Calculated properties

HSE06+D3 gives ordered AgAlSe1.5S0.5 (C2, no. 5) an atomic volume of 23 Å³ per atom.
the study of a defect (r²SCAN, against HSE06's band edges) predicts that bismuth replacing tin in ordered BeSn0.5Si0.5As2 (I-4, no. 82) has a ΔHf of the defect at EF = E_VBM + Eg/2 in its most favorable growth limit of 1.21 eV and a defect formation energy at mid-gap on the lowest-energy site under the most favorable growth conditions of 1.21 eV.
r2SCAN meta-GGA predicts that AgCuHgSnSe4 (I-4, no. 82) has a theoretical density of 6.35 g/cc, a formation energy with respect to competing phases of 10 meV/atom and a cohesive energy per atom of 2.88 eV per atom.
r2SCAN meta-GGA predicts that ScNbO4 (I41md) (no spin) has an E_form of -3.3 eV per atom.